Calculated properties

1. BiCa₂Cl (P3m1, trigonal): PBEsol (remark: doubtful) static permittivity 12.2